FeSi2 (Cmce) by vdW-DF3-opt2 -> spin moment of iron 0.00 μ_B
bismuth iron molybdate (C2/c) by BLYP -> spin moment of iron 3.57 μ_B
FeSO4 (Pnma) by rev-vdW-DF2 -> spin moment of iron 3.30 μ_B [measured: FeSO4 (orthorhombic, Cmcm): ordered moment = 4.1 μB (for Fe, 4.2 K)]
Pb4FeSb6S14 (P21/c) by PBE+D3 (remark: D3 may have made this false) -> spin moment of iron 2.97 μ_B